NiAl5, (110) film, about 8 Å thick by r2SCAN meta-GGA -> N(E) within ~0.2 eV of EF 0.444 states/eV per atom
AgInSn3 in C2/m, (001) surface, 11.6 Å film by DFT-LDA -> N(E) within ~0.2 eV of EF 0.399 states/eV per atom